DFT results

[r²SCAN+rVV10] Ge2SeS (Pmc21): heat of formation = -0.24 eV atom⁻¹
[DFT-HSE06] SnLiCl3 (R3c): heat of formation = -1.40 eV atom⁻¹
[r²SCAN+rVV10] SnAsTe3 (R3m): heat of formation = -0.10 eV atom⁻¹
[DFT-r2SCAN] FeCaSrO3Cl (P4/nmm): heat of formation = -2.62 eV atom⁻¹
[DFT-r2SCAN] LaLiF4 (I41/a): heat of formation = -4.02 eV atom⁻¹
[DFT-r2SCAN] Sc2PtGe (P21/m): heat of formation = -1.14 eV atom⁻¹
[DFT-r2SCAN] NiYGe3 (Cmmm): heat of formation = -0.61 eV atom⁻¹
[DFT-r2SCAN] wolframite-type WMgO4: heat of formation = -2.67 eV atom⁻¹ [observed: formation enthalpy -366.3 kcal/mol, or -2.647 eV/atom (298 K)]
[DFT-r2SCAN] Fe3Ge2 (P-6m2): heat of formation = 0.03 eV atom⁻¹
[revTPSS] La4Sb2Te (I4/mmm): heat of formation = -1.23 eV atom⁻¹
[r²SCAN+rVV10] NbTi2O6 (P-31m): heat of formation = -3.16 eV atom⁻¹
[r²SCAN+rVV10] Ti3Mg2O8 (P63mc): heat of formation = -3.26 eV atom⁻¹
[rev-vdW-DF2] BiSe2 (C2/m): heat of formation = -0.29 eV atom⁻¹
[DFT-r2SCAN] Al4Fe3Mn2 (P-3m1): heat of formation = -0.23 eV atom⁻¹
[DFT-r2SCAN] Au4Sr3Ge4 (Immm): heat of formation = -0.65 eV atom⁻¹
[DFT-r2SCAN] Al6AgLa (P4/mmm): heat of formation = -0.26 eV atom⁻¹
[r²SCAN+rVV10] PbSn3Se4 (Pm): heat of formation = -0.52 eV atom⁻¹
[r²SCAN+rVV10] TaSb3O8 (Pc): heat of formation = -2.02 eV atom⁻¹
[DFT-r2SCAN] Th6N5 (C2/m): heat of formation = -1.50 eV atom⁻¹
[DFT-r2SCAN] BiCa6O8 (Fm-3m): heat of formation = -2.78 eV atom⁻¹
[DFT-r2SCAN] Mo5Ge3 (I4/mcm): heat of formation = -0.10 eV atom⁻¹
[DFT-r2SCAN] Sr2CaSn5 (Cmcm): heat of formation = -0.60 eV atom⁻¹
[DFT-r2SCAN] Nb2SrO6 (C2221): heat of formation = -3.08 eV atom⁻¹
[DFT-r2SCAN] Er2SrO4 (Pnma): heat of formation = -3.71 eV atom⁻¹